DFT results

SnPdHf (P6<sub>3</sub>mc) | DFT-r2SCAN | plasma frequency ω<sub>p</sub> 2.00 eV | Fermi-surface rms average of v<sub>F</sub> 3.99 ×10⁵ m/s | ρ·λ 58.7 ×10⁻¹⁶ Ω m² | min. plasma freq. 1.49 eV | largest principal plasma frequency 2.21 eV | figure of merit ρλ along the optimal transport axis 51.5 ×10⁻¹⁶ Ω m²
Ti4PdIn5 (P4/mmm) | DFT-r2SCAN | average volume per atom 18.9 Å3/atom
C<sub>12</sub>H<sub>20</sub>ClN<sub>5</sub> (P-1) | r2SCAN+rVV10 | electron effective mass 26.00 m_0
Hg<sub>2</sub>Na<sub>3</sub> (P4<sub>2</sub>/mnm) | DFT-r2SCAN | ε′(633 nm) -9.8 | ε″(633 nm) 5.7
Co<sub>5</sub>NbMg<sub>2</sub>B<sub>2</sub> (P4/mbm) | DFT-r2SCAN | density of states at the Fermi energy 0.30 per eV per atom
SrMgNi (Immm) | DFT-r2SCAN | small-sphere absorption in water over the 400–700 nm range 26 μm²/μm³ | small-sphere absorption in water over the 700–1350 nm range 5.8 μm²/μm³
Pd14PtSe (Amm2) | DFT-r2SCAN | magnetisation μ<sub>0M</sub> 0.20 T | spin polarization of the density of states at the Fermi level -49 %
LiY2IrO6 (P21/c) | DFT-r2SCAN | Bader volume averaged over Li sites 2.9 Å^3 | Bader volume averaged over Y sites 12.1 Å^3 | Bader volume averaged over Ir sites 11.0 Å^3 | Bader volume averaged over O sites 12.5 Å^3